Computed values

BAl2N3 [P3m1] by DFT-LDA -> volume 8.7 Å³ per atom
iridium silicide IrSi$_2$ [Fm$\bar{3}$m, cubic], ε_[001] = +2.4%, uniaxial by optB88-vdW -> volume 16.0 Å³ per atom